Calculated properties

- Si(110):H (one H per top Si atom) plus 6.4 nm⁻² of extra H, recoil ejection of H from the surface, outermost H atom with 1 H-Si bond to the surface, 4.058 eV recoil along the outward surface normal, 1.25 nm² cell, 0 K, single trajectory: r2SCAN molecular dynamics ΔPE at 2.03 fs 1.13 eV, ΔPE at 4.65 fs 2.62 eV, ΔPE at 8.53 fs 3.35 eV, ΔPE at 13.98 fs 3.64 eV
- dimerized Ge(100) (2×1) with a single Cl chemisorbed on every dimer atom, one impact of a neutral 25 eV Ar atom, impinging along the normal, aimed 0.1 Å from the highest Ge, with the line 0.70 Å from an Cl atom 2.0 Å over the top and 0.10 Å from an Ge atom in the top level, surface at 0 K, depths below the host's highest atom (above it negative): r2SCAN molecular dynamics (remark: one trajectory, not a mean) ΔPE at 1.2 fs -0.01 eV, ΔPE at 7.1 fs 0.07 eV, ΔPE at 13 fs 0.95 eV, ΔPE at 19.3 fs 5.88 eV, ΔPE at 25.5 fs 11.62 eV, ΔPE at 29.5 fs 9.13 eV